Calculated properties

Q: What does PBE+D3 give for wurtzite AlP in P63mc?
A: The calculated Eg is 2.0 eV.
In experiments on AlP (F-43m), the band gap is 2.43 eV.